Computed values

Within r²SCAN+rVV10, a gain peak (mostly the antisymmetric N-H stretch of NH2 bonded to Si; the higher in wavenumber of 2 such) in the infrared difference spectrum (after less before, reacting groups only, field normal to the surface, 20 cm-1 line width) of the step N-H* + HfCl4 → N-HfCl3* + HCl on α-cristobalite SiO₂(101) with a surface NH₂ density of 4.9 nm⁻² (cell area 1.6 nm²) (remark: such values missed their lab check in r2SCAN+rVV10; one of several forms of this termination; the product may have lower forms) is found to have a harmonic wavenumber of 3591 cm⁻¹.
Within r2SCAN meta-GGA, a N–Si defect pair (N_{O}–Si_{Hf}) in baddeleyite-type HfO₂ (most stable configuration of each charge state) (remark: not checked against measurements) is found to have a ΔV_rel (q = +3, EF = EV) of -2.9 Å^3, a V_rel (q = +3, EF = CBM) of -0.3 Å^3, a biaxial strain coefficient of the formation energy ((001) plane, tensile strain positive) in charge state +3, Fermi energy at the valence-band maximum of -43 meV/% and a strain sensitivity of the charged-state formation energy at the VBM, q = +3, uniaxial tensile stress along [100], signed per unit tensile strain of 6 meV/%.
the SiCl₂(CH₃)₂* fragmentation step giving SiCl₂CH₃* + CH₃* on an W(110) slab was studied in rev-vdW-DF2 (remark: not checked against measurements), where its reaction energy with each species adsorbed separately equals -1.59 eV.
Within r2SCAN meta-GGA, an In atom (neighbours O at 2.10, 2.14, 2.15, 2.20, 2.24 and 2.42 Å; nearest metal In at 3.15 Å; 2.69 Å from the defect) at interstitial H (charge +1; as a hydroxyl; nearest metals In at 2.6 Å, In at 2.7 Å, Zn at 3.0 Å, Zn at 3.6 Å and Zn at 3.8 Å) in reduced-density amorphous InGaZnO₄ (ρ = 4.75 g cm⁻³) (remark: not checked against measurements; a learned potential made the glass; without the cell's charged background, about 0.2 eV higher per unit of positive charge; with the core hole its sign may differ) is found to have an initial-state ΔBE(In 1s) vs. the In mean in the defect-free film of 0.33 eV and an initial-state contribution to the In 1s binding energy shift, referenced to the same atom with no defect present of 0.54 eV.
Within LAK on r²SCAN geometries, an O atom (bonded to 1 In and 2 Ga; 2.78 Å from the defect) at an O vacancy holding one H (charge -1; as H on metal; the missing O was bonded to 1 In, 2 Ga and 1 Zn; nearest metals Zn at 1.8 Å, In at 2.2 Å, Ga at 2.4 Å, Ga at 3.1 Å and Zn at 3.4 Å) in amorphous mixed oxide of indium, gallium and zinc in the atomic proportions 1:2:1 (remark: such values missed their lab check; a learned potential made the glass; it may ionize in a larger cell; metals trap two of the electrons, and in HSE06 such forms are almost never as stable as charge +1) is found to have a ¹⁷O NMR quadrupolar coupling parameter C_Q of 5.08 MHz.
A top Al atom (originally bonded to 3 O) carrying 3 Cl and 1 CO (the surface has 3 H on its O atoms) on bare amorphous Al2O3 (1.11 nm² cell) was studied in r²SCAN+rVV10 (remark: a state may be metastable; one patch of a glass that a learned potential made), where its Bader charge of the Al atom equals 2.54 e, its total Bader charge on the ligands equals -2.51 e, its outward movement of the Al atom equals 1.00 Å, its shortest aluminum–surface bond length equals 1.85 Å and its number of remaining Al–surface bonds equals 2.
Within LAK on r²SCAN geometries, a Zn atom (bonded to 4 O; 3.61 Å from the defect) at interstitial H (charge -1; as a hydroxyl; nearest metals Zn at 2.3 Å, Ga at 2.3 Å, Ga at 2.5 Å, Ga at 3.2 Å and Zn at 3.3 Å) in amorphous ternary oxide containing gallium and zinc in a mole ratio of 1 to 1 (remark: such values missed their lab check; a learned potential made the glass; it may ionize in a larger cell; metals trap two of the electrons, and in HSE06 such forms are almost never as stable as charge +1; includes a lasting rearrangement of the glass; the sign means little, as η is near 1) is found to have a ⁶⁷Zn quadrupole coupling C_Q (eQV_zz/h) of -39.4 MHz.
Within r2SCAN meta-GGA, (404̄1)[12̄10] symmetric tilt grain boundary in hcp Ru (remark: not checked against measurements) is found to have an ideal work of separation of 4.86 J m⁻².
Within RPBE on rescaled rev-vdW-DF2 geometries, a single Sb dopant replacing a host atom 3.6 Å under the Cu(100) surface (remark: the same calculation in rev-vdW-DF2 missed its lab check on pure metals) is found to have a substitutional impurity formation energy (μ_Sb set by gaseous SbH₃ minus 3/2 H₂, μ_Cu by bulk solid Cu) of -0.48 eV and an energy of segregation from the corresponding site 5.4 Å deep to this site (negative if favorable) of 0.03 eV.
the gas-phase reaction AsH2(iBu) → AsH3 + Me2C=CH2 was studied in r²SCAN-D4//PBE0-D3(BJ) (remark: not checked against measurements), where its enthalpy of activation at 298 K (one step) equals 232.7 kJ/mol.
Within PBEsol on HSE06 geometries, a N–H defect pair (N_{O}–Hᵢ) in m-ZrO₂ (q = +1, S = 1/2, 3-fold coordinated O site with a mean Zr–O distance of 2.09 Å, approximate C1 symmetry) (remark: this charge is never the stable one) is found to have a net spin magnetization summed over all H sites of 0.04 electrons, a net spin magnetization summed over all N sites of 0.63 electrons, a net spin magnetization summed over all O sites of 0.33 electrons and a net spin magnetization summed over all Zr sites of 0.01 electrons.
initially bare C-type (bixbyite) In₂O₃(111) after HBr adsorption to a surface coverage of 6.8 per square nanometer (1.78 nm² surface cell) was studied in r²SCAN+rVV10 (remark: a rebuilt layer, which a real surface needn't reach), where its ΔE_vac vs. the unmodified surface (referenced to the potential deep in the slab) equals 1.53 eV.
an O vacancy with added F near the interface of amorphous Al2O3 on bixbyite In2O3(001) (5.2 Å into the amorphous Al2O3 from interface 1) was studied in HSE06 hybrid DFT (remark: one site in one model; the defect moves or rebonds away from this site; includes a wider rearrangement of the stack; not checked against measurements), where its binding energy with respect to atomic F (positive = exothermic binding), q = +1 → +1 equals 7.21 eV and its F binding energy relative to the gas-phase atom (positive when bound, electron chemical potential at the CBM of bixbyite In₂O₃) equals 7.21 eV.
Within r2SCAN meta-GGA, an In atom (bonded to 6 O; 3.77 Å from the defect) at an O vacancy holding one H (charge -1; as H on metal; the missing O was bonded to 4 Zn; nearest metals Zn at 1.3 Å, Zn at 1.7 Å, Zn at 1.7 Å, Zn at 2.8 Å and In at 3.3 Å) in amorphous ternary oxide containing indium and zinc in a mole ratio of 1 to 3 (remark: not checked against measurements; a learned potential made the glass; it may ionize in a larger cell; metals trap two of the electrons, and in HSE06 such forms are almost never as stable as charge +1; includes a lasting rearrangement of the glass; without the cell's charged background, about 0.2 eV higher per unit of positive charge; with the core hole its sign may differ) is found to have an initial-state ΔBE(In 1s) vs. the In mean in the defect-free film of -0.12 eV and an initial-state contribution to the In 1s binding energy shift, referenced to the same atom with no defect present of 0.08 eV.
an extra N atom in amorphous Ta36Si14N50 (mean over cells, no tunneling) was studied in RPBE + harmonic transition-state theory on rescaled r²SCAN geometries and vibrations (remark: not checked against measurements; the glass itself settled at a site, which makes this unsure; a saddle's energy may be too low, if the glass itself settled; mostly host atoms move at a saddle, so the prefactor is poor; a cell of the glass isn't fully settled; exchange with the host's own atoms wasn't searched, and may be easier; for H in metallic glasses such barriers are mostly above the measured ones; a learned potential made the glass; may be off by several orders of magnitude), where its decadic logarithm of the 25 °C diffusion constant in m²/s equals -50.4, its decadic logarithm of the 100 °C diffusion constant in m²/s equals -41.6 and its decadic logarithm of the 400 °C diffusion constant in m²/s equals -25.9.
An O atom (bonded to 2 Ga and 1 Zn at 1.89 to 1.91 Å) in amorphous ternary oxide containing gallium and zinc in a mole ratio of 5 to 1 (defect-free quenched configuration #1) was studied in HSE06 on r²SCAN geometries (remark: such values missed their lab check; a learned potential made the glass), where its ¹⁷O NMR quadrupolar coupling parameter C_Q equals 4.35 MHz.
Within RPBE//rev-vdW-DF2, the step in which adsorbed MoO₂I₂ and adsorbed Zn react to give adsorbed MoO₂I and adsorbed ZnI on Mo(110) (remark: the barrier may be too low, as DFT didn't follow the whole path) is found to have an activation energy Ea (reference: reactants adsorbed separately) of 0.78 eV.
Interstitial N next to interstitial N in 4H-SiC (space group P63mc) (4H polytype, charge 0, on the C site with 4 Si at 1.89 Å, atom: N with 2 C at 1.46 to 1.53 Å and 1 Si at 1.65 Å, part of the defect) was studied in r²SCAN ΔSCF (remark: such values missed their lab check), where its N 1s core-level shift with respect to N_C in the +1 charge state equals -1.49 eV, its initial-state component of the N 1s XPS chemical shift, referenced to nitrogen substituting for carbon in the +1 charge state equals -1.74 eV and its final-state component of the N 1s CLS (vs. N_C with q = +1) equals 0.25 eV.
Reacted F2 (split into 2 × F (on Si)) on clean (100) surface of silicon with p(2×2) ordering of buckled dimers (coverage = 0.85/nm2) was studied in r²SCAN on r²SCAN+rVV10 geometries (remark: other products may be lower), where its vacuum level (VL) shift due to the adsorbate, referenced to the adsorbate-free surface equals 0.31 eV.
B migration by the interstitial mechanism in Co (space group Fm-3m) (ferromagnetic, at the highest saddle for diffusion in three dimensions, B next to 6 Co) was studied in RPBE (remark: rough, from a coarse k-mesh), where its relaxation volume equals 8.7 Å^3.
Within rev-vdW-DF2, TiCl4 adsorbed on Si-terminated C54-TiSi2(111) is found to have a smallest bond length between Ti of the adsorbate and Si of the surface of 2.52 Å, a d_min(Ti_ads-Ti_surf) of 3.34 Å, a smallest bond length between Cl of the adsorbate and Ti of the surface of 2.56 Å and a longest intra-adsorbate Ti-Cl bond length of 2.46 Å.
An O atom (neighbours Ga at 1.82 Å (which has 3 O), Ga at 2.10 Å (5 O), In at 2.30 Å (5 O), In at 2.35 Å (6 O); 3.01 Å from the defect) at an O vacancy (charge +1; the missing O was bonded to 1 In and 2 Ga; nearest metals Ga at 1.8 Å, In at 2.1 Å, Ga at 2.6 Å, Ga at 3.4 Å and Ga at 3.7 Å) in amorphous mixed oxide of indium, gallium and zinc in the atomic proportions 2:3:1 was studied in r2SCAN meta-GGA (remark: a learned potential made the glass; this form is never the stable one in HSE06), where its site-projected s spin magnetisation (PAW sphere) equals 0.005 electrons and its p-orbital spin population in the atom's PAW sphere equals 0.052 electrons.
An In atom (bonded to 5 O; 3.35 Å from the defect) at an O vacancy holding one H (charge -1; as H on metal; the missing O was bonded to 2 In and 1 Ga; nearest metals In at 1.8 Å, In at 2.2 Å, Ga at 2.9 Å, Ga at 3.2 Å and Ga at 3.2 Å) in amorphous ternary oxide containing indium and gallium in a mole ratio of 2 to 1 was studied in r2SCAN meta-GGA (remark: not checked against measurements; a learned potential made the glass; it may ionize in a larger cell; metals trap two of the electrons, and in HSE06 such forms are almost never as stable as charge +1; without the cell's charged background, about 0.2 eV higher per unit of positive charge; with the core hole its sign may differ), where its initial-state ΔBE(In 1s) vs. the In mean in the defect-free film equals -0.20 eV and its initial-state contribution to the In 1s binding energy shift, referenced to the same atom with no defect present equals 0.07 eV.
the Ir-rich (1 1 1) antiphase boundary with displacement vector 1/2[1 1̄ 1] in CsCl-type IrAl was studied in r2SCAN meta-GGA, where its maximum interstitial hole radius, hole centre to nearest atom centre equals 1.77 Å.